* gas-phase ligand-exchange reaction Ti(CH₃)Cl₃ + Al(C₂H₅)₃ → Ti(C₂H₅)(CH₃)Cl₂ + Al(C₂H₅)₂Cl: ωB97X-D3(BJ) entropy of the singlet transition state for step 1 of 2 relative to the separated reactants at 298 K and 1 bar -197.7 J/(mol K), ΔZPE‡ relative to separated reactants (singlet path, step 1 of 2) 6.1 kJ/mol